a free-standing (111) film of 3 cation layers cut from monoclinic (P21/c) Hf0.5Zr0.5O2, Hf and Zr in alternate planes, with 4 H2O taken up on each face per 49 Å² cell | r2SCAN on r2SCAN+rVV10 geometries (remark: not checked against measurements; sensitive to the arrangement of H) | absolute value of the vacuum-level discontinuity across the film 0.11 eV
freestanding ZrO<sub>2</sub> membrane with (001) faces and 6 cation layers, derived from the tetragonal P42/nmc polymorph, indexed with a = 3.6 Å, b = 3.6 Å, c = 5.2 Å, coverage of 1 H<sub>2</sub>O per 26 Å² on each surface | r2SCAN+rVV10 (remark: not checked against measurements; the film left that phase as it relaxed, and what it became depends on the search; sensitive to the arrangement of H) | absolute value of the vacuum-level discontinuity across the film 0.00 eV
free-standing HfO<sub>2</sub> slab (parent phase: monoclinic P21/c, orientation: (-101), cation layers: 8), H<sub>2</sub>O adsorbed on both faces, 3 per 35 Å² on each | r2SCAN+rVV10 (remark: not checked against measurements; sensitive to the arrangement of H) | absolute value of the vacuum-level discontinuity across the film 0.07 eV | change in ionization potential relative to the bare film (from the bulk VBM, averaged over both surfaces) -0.69 eV
a free-standing (110) film of 8 cation layers cut from cubic (fluorite, Fm-3m) CeO2, with 2 HF taken up on each face per 42 Å² cell | r2SCAN on r2SCAN+rVV10 geometries (remark: not checked against measurements; sensitive to the arrangement of H) | absolute value of the vacuum-level discontinuity across the film 1.90 eV
a free-standing (100) film of 6 cation layers cut from θ (C2/m) Al2O3, indexed on a 11.8 × 2.9 × 5.6 Å cell, 2×1 cell, with 3 HF taken up on each face per 33 Å² cell | r2SCAN+rVV10 (remark: not checked against measurements; some molecules are loosely bound and turn easily; sensitive to the arrangement of H) | absolute value of the vacuum-level discontinuity across the film 0.00 eV | change in ionization potential relative to the bare film (from the bulk VBM, averaged over both surfaces) 1.02 eV
unsupported ultrathin film of rutile-phase TiO<sub>2</sub> (P42/mnm) consisting of 10 cation planes parallel to (001), double-sided adsorption, 12 H<sub>2</sub>O per side per (2×2) cell of 84 Å² | r2SCAN+rVV10 (remark: not checked against measurements; some molecules are loosely bound and turn easily; sensitive to the arrangement of H) | absolute value of the vacuum-level discontinuity across the film 0.03 eV
unsupported ultrathin film of rutile-phase GeO<sub>2</sub> (P42/mnm) consisting of 4 cation planes parallel to (110), double-sided adsorption, 1 H<sub>2</sub>O per side per (2×1) cell of 36 Å² | r2SCAN+rVV10 (remark: not checked against measurements; sensitive to the arrangement of H) | absolute value of the vacuum-level discontinuity across the film 0.00 eV | change in ionization potential relative to the bare film (from the bulk VBM, averaged over both surfaces) -1.17 eV
free-standing α-Ga<sub>2</sub>O<sub>3</sub>(11-20) thin film (corundum, R-3c, 6 cation layers), indexed with a = 5.0 Å, b = 5.0 Å, c = 13.4 Å, coverage of 2 HF per 39 Å² on each surface | LDA on r2SCAN+rVV10 geometries (remark: not checked against measurements; sensitive to the arrangement of H) | absolute value of the vacuum-level discontinuity across the film 0.00 eV
cubic MgO (100) slab model (rock salt, Fm-3m, 8 cation layers, no substrate), double-sided adsorption, 4 H<sub>2</sub>O per side per (2×2) cell of 35 Å² | PBEsol on r2SCAN+rVV10 geometries (remark: not checked against measurements; sensitive to the arrangement of H) | absolute value of the vacuum-level discontinuity across the film 0.00 eV
a free-standing (01-11) film of 6 cation layers cut from hexagonal (P-3m1) La2O3, indexed on a 3.9 × 3.9 × 6.1 Å cell, 2×1 cell, with 3 HCl taken up on each face per 55 Å² cell | r2SCAN on r2SCAN+rVV10 geometries (remark: not checked against measurements; sensitive to the arrangement of H) | absolute value of the vacuum-level discontinuity across the film 0.04 eV